Task: estimate the scalar-relativistic Hartree-Fock result for a pair of neutral Si and Tl atoms in vacuum (for the lowest-energy unrestricted determinant found) (remark: unlike r2SCAN's).
Answer: excess of α over β electrons at an interatomic distance of 1.8 Å 3

Task: estimate the scalar-relativistic Hartree-Fock result for a pair of neutral Na and La atoms in vacuum (for the lowest-energy unrestricted determinant found) (remark: unlike r2SCAN's).
Answer: excess of α over β electrons at an interatomic distance of 0.5 Å 4, excess of α over β electrons at an interatomic distance of 1.4 Å 4, excess of α over β electrons at an interatomic distance of 1.5 Å 4, excess of α over β electrons at an interatomic distance of 1.6 Å 4 and excess of α over β electrons at an interatomic distance of 1.8 Å 4

Task: estimate the scalar-relativistic r2SCAN result for a pair of neutral Cd and Sn atoms in vacuum (for the lowest-energy unrestricted determinant found).
Answer: excess of α over β electrons at an interatomic distance of 0.35 Å 2, excess of α over β electrons at an interatomic distance of 0.4 Å 2, excess of α over β electrons at an interatomic distance of 0.45 Å 2, excess of α over β electrons at an interatomic distance of 0.6 Å 0.00, excess of α over β electrons at an interatomic distance of 0.7 Å 0.00 and excess of α over β electrons at an interatomic distance of 0.8 Å 0.00

Task: estimate the scalar-relativistic r2SCAN result for a pair of neutral Fe and Ba atoms in vacuum (for the lowest-energy unrestricted determinant found).
Answer: excess of α over β electrons at an interatomic distance of 0.3 Å 2, excess of α over β electrons at an interatomic distance of 0.35 Å 2, excess of α over β electrons at an interatomic distance of 0.45 Å 2, excess of α over β electrons at an interatomic distance of 0.6 Å 2, excess of α over β electrons at an interatomic distance of 0.7 Å 0.00 and excess of α over β electrons at an interatomic distance of 0.8 Å 0.00

Task: estimate the scalar-relativistic LDA result for an isolated pair of neutral Cl atoms (lowest electronic state found, spin-unrestricted) (remark: unlike r2SCAN's).
Answer: excess of α over β electrons at an interatomic distance of 0.15 Å 0.00, excess of α over β electrons at an interatomic distance of 0.2 Å 0.00 and excess of α over β electrons at an interatomic distance of 0.25 Å 0.00

Task: estimate the scalar-relativistic r2SCAN result for an isolated pair of neutral B and Fe atoms (lowest electronic state found, spin-unrestricted).
Answer: excess of α over β electrons at an interatomic distance of 0.1 Å 1, excess of α over β electrons at an interatomic distance of 0.125 Å 1, excess of α over β electrons at an interatomic distance of 0.15 Å 1, excess of α over β electrons at an interatomic distance of 0.2 Å 1, excess of α over β electrons at an interatomic distance of 0.25 Å 1 and excess of α over β electrons at an interatomic distance of 0.3 Å 1

Q: What does scalar-relativistic ωB97M-V give for a pair of neutral Xe and Pb atoms in vacuum (for the lowest-energy unrestricted determinant found) (remark: unlike r2SCAN's)?
A: The excess of α over β electrons at an interatomic distance of 0.6 Å is 2, the excess of α over β electrons at an interatomic distance of 0.7 Å is 2 and the excess of α over β electrons at an interatomic distance of 0.9 Å is 0.00.

Task: estimate the scalar-relativistic r2SCAN result for an isolated pair of neutral Br and Y atoms (lowest electronic state found, spin-unrestricted).
Answer: excess of α over β electrons at an interatomic distance of 0.7 Å 0.00, excess of α over β electrons at an interatomic distance of 0.8 Å 0.00, excess of α over β electrons at an interatomic distance of 0.9 Å 0.00, excess of α over β electrons at an interatomic distance of 1 Å 2, excess of α over β electrons at an interatomic distance of 1.1 Å 2 and excess of α over β electrons at an interatomic distance of 1.2 Å 4